Simulation summary

non-crystalline In–Ga–Zn oxide with [In]:[Ga]:[Zn] = 5:1:3, O atom (bonded to 2 In and 2 Zn; 3.72 Å from the defect) at an O vacancy (charge +2; the missing O was bonded to 2 In and 2 Zn; nearest metals Zn at 1.8 Å, Zn at 2.0 Å, In at 2.4 Å, In at 2.4 Å and Ga at 3.1 Å) / HSE06 on r²SCAN geometries (remark: such values missed their lab check; a learned potential made the glass; includes a lasting rearrangement of the glass) / quadrupole coupling C_Q of ¹⁷O: -2.17 MHz
SiH2CH3 on NbSi2(10-12) with Si termination and an Cl precoverage of 9.1 per nm², 1.53 nm² cell / rev-vdW-DF2 (remark: this method missed its lab check on clean surfaces; the surface itself rearranges; the layer rearranges into a higher form than its reference, and a lower one may exist; the layer has a lower arrangement that the search missed; the search may have missed a lower arrangement of the layer; may include a further rebuilding of the surface) / formation energy (against CH4(g), SiH4(g) and H2(g)): 0.21 eV / change in adsorption energy from the clean surface (positive if weaker): 1.06 eV
2H-MoS2 (P63/mmc), C on S's site next to Re on Mo's site, 2H polytype, at the measured lattice, charge +1, Cs symmetry, local vibrational mode: the highest of 3 / GGA-PBEsol / harmonic wavenumber: 629 cm-1
α-cristobalite SiO2(101) with a surface F concentration of 4.9 × 10¹⁴ atoms/cm², etch step (*O)2SiF2 + HF(g) + NH3(g) → (*O)SiF3 + *OH + NH3(g) (HF breaking the Si-O back bond, with NH3 as the proton's relay; once the site has reacted with 1 HF), 1.63 nm² cell / r²SCAN+rVV10 (remark: this method missed its lab check on barriers; a barrierless path may exist; a higher saddle may lie on the way; the saddle covers only a later part of the step) / activation barrier (from the start of the path): 0.14 eV / transition-state energy (relative to the separated reactants): -1.20 eV / overall barrier (largest rise from any state to a later one, desorption included): 0.94 eV